Simulation summary

compound, case, theory, remark, vertical level above valence band of orthorhombic Hf0.5Zr0.5O2 (charge 0 to +1) [eV], energy gained by relaxing the defect in charge state +1 from the geometry of charge state 0 [eV], ΔQ (+1/0) [amu^½ Å]
interstitial H near the interface of orthorhombic Hf0.5Zr0.5O2(100) on amorphous SiO2, "4.1 Å into the orthorhombic Hf0.5Zr0.5O2 from interface 1, bonded to 1 O at charge +1, bonded to 1 Hf + 1 Zr at charge -1", DFT-HSE06, "one site in one model; a metastable level; the H stays a proton, with its electrons on the stack's own atoms; this method missed its lab check; includes rebonding", 3.93, 1.24, 2.7